{"compound": "TiZrSrBaO6", "space_group": "P4/nmm", "method": "DFT (PBEsol)", "electron band mass [m0]": 0.58}
{"compound": "HfWO5", "space_group": "Pmn21", "system": "at 4 GPa", "method": "TPSS", "electron band mass [m0]": 0.68}
{"compound": "TaSrSbO6", "space_group": "F-43m", "method": "LAK", "electron band mass [m0]": 0.37}
{"compound": "MgCd2Se3", "space_group": "Imm2", "method": "SCAN", "electron band mass [m0]": 0.14}
{"compound": "BiSb3S6", "space_group": "R3m", "method": "PBE+D3(BJ)", "remark": "doubtful: the gap is so narrow that the bands may be inverted", "electron band mass [m0]": 0.19}
{"compound": "Ti2Pd2AlP", "space_group": "R3m", "method": "DFT (PBEsol)", "electron band mass [m0]": 1.73}
{"compound": "β-germanium nitride", "space_group": "P63/m", "method": "DFT (PBE)", "electron band mass [m0]": 0.23}
{"compound": "SnMg2SiN4", "space_group": "I-4", "system": "+1.6% [001] uniaxial strain", "method": "r2SCAN meta-GGA", "electron band mass [m0]": 0.27}
{"compound": "AlBi2ScO6", "space_group": "R3", "system": "+3% (0001) biaxial strain, out-of-plane dimension fixed", "method": "AM05", "electron band mass [m0]": 0.52}
{"compound": "Zn5Mg3S8", "space_group": "Pm", "system": "(100) biaxial strain, ε = +2%", "method": "r2SCAN meta-GGA", "electron band mass [m0]": 0.22}
{"compound": "Al2BN3", "space_group": "P3m1", "system": "at p = 4 GPa", "method": "r2SCAN meta-GGA", "remark": "doubtful", "electron band mass [m0]": 0.65}
{"compound": "Sn2SSe", "space_group": "Pmn21", "method": "DFT-LDA", "electron band mass [m0]": 0.21}
{"compound": "Ti2SiO6", "space_group": "C2", "system": "-1% uniaxial strain along [001]", "method": "DFT (PBE)", "remark": "doubtful", "electron band mass [m0]": 1.79}
{"compound": "InSc2N3", "space_group": "P-3m1", "method": "r2SCAN+D3(BJ)", "electron band mass [m0]": 0.54}
{"compound": "Zr2LaKO6", "space_group": "Amm2", "method": "DFT (PBE)", "remark": "doubtful", "electron band mass [m0]": 0.83}
{"compound": "Nb2YLaO8", "space_group": "P2", "system": "(100) biaxial strain, ε = -0.75%", "method": "DFT (PBEsol)", "electron band mass [m0]": 1.72}
{"compound": "titanium orthosilicate (TiSiO4)", "space_group": "F-43m", "method": "DFT (PBE)", "electron band mass [m0]": 3.81}
{"compound": "Mg6SeTe5", "space_group": "Cmmm", "method": "DFT-LDA", "remark": "doubtful: the gap is so narrow that the bands may be inverted", "electron band mass [m0]": 0.20}
{"compound": "Al4ZnMgO8", "space_group": "F-43m", "method": "DFT (PBEsol)", "electron band mass [m0]": 0.36}
{"compound": "Zr3HfS8", "space_group": "P1", "method": "DFT (PBEsol)", "electron band mass [m0]": 0.58}
{"compound": "SnHfLaNaO6", "space_group": "I-4", "method": "r2SCAN meta-GGA", "remark": "doubtful", "electron band mass [m0]": 1.10}
{"compound": "GeSi7", "space_group": "Pm", "method": "DFT (PBE)", "electron band mass [m0]": 0.28}
{"compound": "InGaAl2O6", "space_group": "Pm", "method": "PBE+D3(BJ)", "electron band mass [m0]": 0.40}
{"compound": "Ga3AlN4", "space_group": "Pc", "method": "DFT (PBE)", "electron band mass [m0]": 0.20}